Simulation summary

Q: What does ωB97M-V/SMD//B3LYP-D4 with no outer waters give for [Mg(C2O4)(OH)(H2O)3]⁻ dissolved in water (octahedral, singlet, ligand bound by 2 carboxyl O; ligand, in any protonation state: oxalate)?
A: The orbital energy of the HOMO is -9.507 eV, the LUMO eigenvalue (state may have diffuse character) is 0.621 eV, the ΔE_solv (continuum model) is -445.7 kJ mol⁻¹ and the dipole moment relative to the centre of mass is 21.32 D.

Q: What does DFT-PBEsol give for polar o-HfO2 co-doped with cation-site Sc (6.25%) and anion-site H (3.12%) (0 GPa, Hf30Sc2O62H2 quasirandom supercell, single configuration) (remark: not checked against measurements)?
A: The ε_∞ (mean) is 5.15.